Computed values

According to HSEsol, the (0001) surface of MnPt3 (space group P63/mmc) (4.5 Å film) has a N(E) within ~0.2 eV of EF of 0.369 states/eV per atom, a spin polarization near the Fermi level of -2.63 % and a maximum local spin moment of 4.448 Bohr magnetons.

According to hybrid DFT (HSE06), Hf2Ti2C3N(11-20) surface (space group No. 166) (4.7 Å film) has a N(E) within ~0.2 eV of EF of 0.246 states/eV per atom.

According to BEEF-vdW, a (0001) slab of MoPt3Pd3 (about 9 Å thick (on the ordered crystal's own axes)) has a N(E) within ~0.2 eV of EF of 0.891 states/eV per atom.

At the r2SCAN+rVV10 level, Ni3Cu5In4(10-10) surface (space group No. 164) (11.1 Å film) shows a N(E) within ~0.2 eV of EF of 0.489 states/eV per atom.

At the WC level, Pd4Au3In2(100) surface (space group No. 12) (8.3 Å film) shows a N(E) within ~0.2 eV of EF of 0.483 states/eV per atom.

According to DFT (r2SCAN), RhCu8(110) surface (space group No. 139) (10.7 Å film) has a N(E) within ~0.2 eV of EF of 0.431 states/eV per atom.

At the DFT-PBEsol level, ordered Fe2Ga0.5Al2.5(110) surface (space group No. 123) (6.2 Å film) shows a N(E) within ~0.2 eV of EF of 0.917 states/eV per atom, a spin polarization near the Fermi level of -52.54 % and a maximum local spin moment of 2.040 Bohr magnetons.

At the DFT-PBEsol level, Sr2Ag2Ge (space group C2/c) shows a N(E) within ~0.2 eV of EF of 0.261 states/eV per atom, a G_VRH of 19.49 GPa, a Hill Young's modulus EH of 51.43 GPa, an isotropic Poisson ratio (VRH) of 0.320, a speed of sound (longitudinal, polycrystalline) of 3.452 km s⁻¹ and a polycrystalline shear wave velocity of 1.778 km s⁻¹.

At the HISS level, Zr6N2O(001) surface (space group No. 58) (4.9 Å film) shows a N(E) within ~0.2 eV of EF of 0.480 states/eV per atom.

According to DFT (LDA), the (11-20) surface of CdBiSb (space group P3m1) (8.5 Å film) has a N(E) within ~0.2 eV of EF of 0.251 states/eV per atom.

At the TASK level, a (11-20) slab of CaNbB4 (about 8 Å thick, with Ba for the outermost Ca) shows a N(E) within ~0.2 eV of EF of 0.307 states/eV per atom.

According to HSE12s, a (10-10) film of Ca2Pd4InSn (about 8 Å thick, with Sr for the outermost Ca) (remark: doubtful) has a N(E) within ~0.2 eV of EF of 0.412 states/eV per atom.

According to hybrid DFT (HSE06), a (10-10) film of ScPtSn (about 8 Å thick, with Ni for the outermost Pt) has a N(E) within ~0.2 eV of EF of 0.562 states/eV per atom.

According to DFT (LDA), TiIr8(110) surface (space group No. 139) (11.5 Å film) has a N(E) within ~0.2 eV of EF of 1.232 states/eV per atom.

At the DFT-PBEsol level, a (100) slab of VO2(R) (11.3 Å film) shows a N(E) within ~0.2 eV of EF of 0.485 states/eV per atom, a spin polarization near the Fermi level of 78.57 % and a maximum local spin moment of 0.913 Bohr magnetons.

According to vdW-DF2, Au5Cu6Zn(001) surface (space group No. 71) (17.7 Å film) (remark: doubtful) has a N(E) within ~0.2 eV of EF of 0.309 states/eV per atom.

According to DFT-PBEsol, RuRh8(100) surface (space group No. 139) (12.0 Å film) has a N(E) within ~0.2 eV of EF of 1.384 states/eV per atom.

According to BEEF-vdW, Ag2Cu7 (space group No. 162) has a N(E) within ~0.2 eV of EF of 0.273 states/eV per atom.

According to vdW-DF3-opt1, Ca4Pd2Au(0001) surface (space group No. 166) (8.1 Å film) has a N(E) within ~0.2 eV of EF of 0.630 states/eV per atom.

At the hybrid DFT (HSE06) level, Pt3Ag2(001) surface (space group No. 139) (10.1 Å film) shows a N(E) within ~0.2 eV of EF of 0.861 states/eV per atom.

According to DFT (r2SCAN), CoAl12(001) surface (space group No. 204) (3.7 Å film) (remark: doubtful: the k-mesh, or the interpolation on it, may be too coarse) has a N(E) within ~0.2 eV of EF of 0.517 states/eV per atom.

At the r2SCAN+rVV10 level, Cr4Rh4Ni5(110) surface (space group No. 87) (19.4 Å film) shows a N(E) within ~0.2 eV of EF of 1.025 states/eV per atom, a spin polarization near the Fermi level of 36.88 % and a maximum local spin moment of 3.199 Bohr magnetons.

At the OFR2 level, ZrAuIn (space group P63/mmc) shows a N(E) within ~0.2 eV of EF of 0.357 states/eV per atom.

At the r2SCAN+SOC level, ZrRuIn (space group No. 63) shows a N(E) within ~0.2 eV of EF of 0.648 states/eV per atom.

According to DFT (LDA), ordered SrMg0.5Zn0.5(110) surface (space group No. 123) (13.7 Å film) has a N(E) within ~0.2 eV of EF of 0.844 states/eV per atom.

According to DFT-PBEsol, Sc4O5(001) surface (space group No. 87) (4.3 Å film) has a N(E) within ~0.2 eV of EF of 0.579 states/eV per atom.

According to vdW-DF2, AgSnCrSe3(110) surface (space group No. 63) (10.8 Å film) has a N(E) within ~0.2 eV of EF of 0.203 states/eV per atom, a spin polarization near the Fermi level of 92.59 % and a maximum local spin moment of 2.948 Bohr magnetons.

According to r2SCAN+D3(BJ)-ATM, ZrRuPdGa (space group I-4m2) has a N(E) within ~0.2 eV of EF of 0.279 states/eV per atom and an average vF of 6.733 10⁵ m/s.

According to HISS, the (101) surface of Mn2NiAl3 (space group P4/mmm) (8.0 Å film) has a N(E) within ~0.2 eV of EF of 0.289 states/eV per atom, a spin polarization near the Fermi level of 2.93 % and a maximum local spin moment of 4.397 Bohr magnetons.

According to DFT (r2SCAN), the (001) surface of V4Pd5 (space group I4/mmm) (3.7 Å film) has a N(E) within ~0.2 eV of EF of 1.108 states/eV per atom.

According to r2SCAN+rVV10, Nb2CrMn (space group No. 225) has a N(E) within ~0.2 eV of EF of 0.818 states/eV per atom and an average vF of 4.004 10⁵ m/s.

According to DFT (LDA), HfNb2Si2(100) surface (space group No. 127) (3.4 Å film) has a N(E) within ~0.2 eV of EF of 1.562 states/eV per atom.